Calculated properties

optB88-vdW run on TaWS₃Se in Pm, neutral hydrogen interstitial, 24-site supercell, all Δμ = 0 relative to the elemental phases (remark: doubtful: it includes the strain energy of another functional's geometry) finished: defect formation energy = -0.18 eV
OFR2 run on HfRh₂Al₅ intermetallic in I4/mmm, neutral hafnium antisite on the aluminum site (13-fold site), 40-site supercell, all Δμ = 0 relative to the elemental phases (remark: doubtful: it includes the strain energy of another functional's geometry) finished: defect formation energy = 0.54 eV
r2SCAN run on magnesium cadmium mercury sulfide MgCd₂Hg₂S₅ in Imm2, neutral vacancy on the mercury sublattice (site 2 of 2), 30-site supercell, all Δμ = 0 relative to the elemental phases finished: defect formation energy = 3.14 eV
MACE-MPA-0 (machine-learned potential) run on LaRu2In2B in P4/mmm, neutral La vacancy, 24-atom cell, from the pure elements finished: defect formation energy = 2.43 eV
PET-OMat-S (machine-learned potential) run on ordered In₀.₅Al₀.₅Sb in P-4m2, neutral vacancy on the indium sublattice, 32-site supercell, all Δμ = 0 relative to the elemental phases finished: defect formation energy = 2.13 eV
r2SCAN run on ordered Hf₀.₇₅Ti₀.₂₅N in Cmmm, neutral vacancy on the nitrogen sublattice (next to 4 Hf and 2 Ti), 32-site supercell, all Δμ = 0 relative to the elemental phases (remark: doubtful) finished: defect formation energy = 3.41 eV
r2SCAN+D3(BJ)-ATM run on silver vanadium selenide Ag₃VSe₄ in P-43m, neutral vacancy on the silver sublattice, 32-site supercell, all Δμ = 0 relative to the elemental phases finished: defect formation energy = 0.51 eV
HSE06 run on La₈AsSe₄S₃ in R-3m, neutral vacancy on the sulfur sublattice, 32-site supercell, all Δμ = 0 relative to the elemental phases (remark: doubtful: it includes the strain energy of another functional's geometry) finished: defect formation energy = 5.09 eV
PET-OMat-S (machine-learned potential) run on CsNbP₂O₈ in C2/m, neutral hydrogen interstitial, 36-site supercell, all Δμ = 0 relative to the elemental phases finished: defect formation energy = 0.01 eV
r2SCAN+D3(BJ) run on Ga5Al3P2As6 in Pm, neutral Ga-on-P antisite (next to 2 Al and 2 Ga), 32-atom cell, from the pure elements (remark: doubtful: it includes the strain energy of another functional's geometry) finished: defect formation energy = 2.86 eV
TM run on Au₂AgSn intermetallic in P4/mmm, neutral gold antisite on the silver site, 32-site supercell, all Δμ = 0 relative to the elemental phases (remark: doubtful: it includes the strain energy of another functional's geometry) finished: defect formation energy = 0.05 eV
PBEsol run on Mg₂LaCo₉ intermetallic in C2/m, neutral vacancy on the magnesium sublattice, 36-site supercell, all Δμ = 0 relative to the elemental phases finished: defect formation energy = 2.82 eV
PET-MAD-S 1.6 (machine-learned potential) run on Pd₄CuIn intermetallic in C2/m, neutral copper antisite on the palladium site (next to 2 Cu, 3 In and 7 Pd), 36-site supercell, all Δμ = 0 relative to the elemental phases finished: defect formation energy = 0.31 eV
PET-OMat-S (machine-learned potential) run on W₅Mo₇ intermetallic in P2/m, neutral vacancy on the tungsten sublattice (site 4 of 4), 24-atom supercell, Mo-rich conditions finished: defect formation energy = 3.14 eV
PET-OMat-S (machine-learned potential) run on barium palladium gold boride Ba₂Pd₆AuB in R-3m, neutral vacancy on the boron sublattice, 40-site supercell, all Δμ = 0 relative to the elemental phases finished: defect formation energy = 1.58 eV
LDA run on HfSi₂O₆ in C2/c, neutral vacancy on the oxygen sublattice (site 1 of 3), 36-site supercell, all Δμ = 0 relative to the elemental phases (remark: doubtful: it includes the strain energy of another functional's geometry) finished: defect formation energy = 6.89 eV
rev-vdW-DF2 run on hafnium niobium telluride Hf₂NbTe₂ in I4/mmm, neutral tellurium antisite on the hafnium site, 25-site supercell, all Δμ = 0 relative to the elemental phases finished: defect formation energy = 0.99 eV
AM05 run on ordered In₀.₄Al₀.₆P in I-4m2, neutral vacancy on the phosphorus sublattice (next to 2 Al and 2 In), 30-site supercell, all Δμ = 0 relative to the elemental phases (remark: doubtful: it includes the strain energy of another functional's geometry) finished: defect formation energy = 3.27 eV
r2SCAN run on Ge₂Si₃C₃ in Pm, neutral silicon antisite on the germanium site (site 2 of 2), 32-site supercell, all Δμ = 0 relative to the elemental phases finished: defect formation energy = -0.33 eV
PET-OMAD-S (machine-learned potential) run on tantalum molybdenum tin sulfide TaMo₂SnS₈ in P-6m2, neutral vacancy on the sulfur sublattice (site 4 of 4), 36-site supercell, all Δμ = 0 relative to the elemental phases (remark: doubtful: it includes the strain energy of another functional's geometry) finished: defect formation energy = 3.30 eV
LDA run on IrPt₃ intermetallic in Pm-3m, neutral hydrogen interstitial, 32-atom supercell, Ir-rich conditions (remark: doubtful: it includes the strain energy of another functional's geometry) finished: defect formation energy = 0.23 eV
MACE-MPA-0+D3(BJ) (machine-learned potential) run on Cd2SnZn2Te5 in Cm, neutral Zn-on-Cd antisite, 30-atom cell, from the pure elements finished: defect formation energy = -0.02 eV
HSE06 run on SrRu2IrGa4 in R-3m, neutral Ir vacancy, 32-atom cell, from the pure elements (remark: doubtful: it includes the strain energy of another functional's geometry) finished: defect formation energy = 1.13 eV
PBEsol run on indium gallium aluminum arsenide In₄Ga₃AlAs₈ in Pm, neutral vacancy on the arsenic sublattice (site 7 of 8), 32-site supercell, all Δμ = 0 relative to the elemental phases finished: defect formation energy = 2.50 eV